First-principles data

Pt2GeSi (space group Pmc21), (010) surface, 6.0 Å film / rev-vdW-DF2 / average DOS within approximately ±0.2 eV of the Fermi level 0.588 states/eV per atom
Ga2AlBAs4 (space group P3m1), (11-20) surface, 9.6 Å film / PBE+D3(BJ) / CBM depth below vacuum 4.11 eV
In2AlSb3 (space group P3m1), (11-20) face, 6.8 Å slab / DFT-PBEsol / surface energy per unit area 0.50 J m-2
fcc Pd, (001) face, 17.6 Å slab / r2SCAN+SOC / average DOS within approximately ±0.2 eV of the Fermi level 1.973 states/eV per atom
InS (space group P6_3/mmc), two-dimensional crystal, 3-layer / PBE+D3(BJ) / IP 5.99 eV
jadeite (NaAlSi2O6) (space group C2/c) / HSE06@PBE / calculated largest spacing between adjacent energy levels near the Fermi level 7.088 eV / calculated highest occupied to lowest unoccupied eigenvalue gap 7.088 eV
HfGeSi4N8 (space group Pm) / DFT (LDA) / mh* (harmonic average over directions) 1.268 m_0
ZB GaAs, (110) face, 8.1 Å slab / PBE0@PBE / CBM depth below vacuum 3.34 eV [observed: electron affinity = 4.07 eV (single crystal, (110) face, photoelectric threshold minus gap)]